Simulation summary

With transition-state theory on r2SCAN+rVV10 (no better than guessing on published processes), we obtain for the initial uptake of (cyclopentadienyl)tris(dimethylamido)hafnium with no inhibitor on native copper oxide, modeled as Cu$_{2}$O(100) with 5.6 bridging OH groups per nm², versus amorphous SiO$_{2}$ with 4.1 OH groups per nm² (precursor pressure of 10 Pa) (remark: this method missed its lab check on sticking probabilities; first steps on ideal surfaces, not a film's selectivity; one patch of a glass that a learned potential made; the slab has a lower form; this approach missed its lab check on selectivity) a log10 of the uptake rate on oxidised Cu over that on SiO2 (150 °C) of 0.0, a log10 of the uptake rate on oxidised Cu over that on SiO2 (250 °C) of 0.0 and a log10 of the uptake rate on oxidised Cu over that on SiO2 (350 °C) of -0.1.